Calculated properties

| Crystal | Space group | System | Theory | Result |
|---|---|---|---|---|
| MgAl2SiP4 | Pmn21 | (100) surface | r2SCAN+rVV10 | surface energy per unit area 1.00 J/m^2 |
| CaNb2O4 | Pbcm | - | r2SCAN+rVV10 | modulus of rigidity (G) 79 GPa; E-modulus 204 GPa |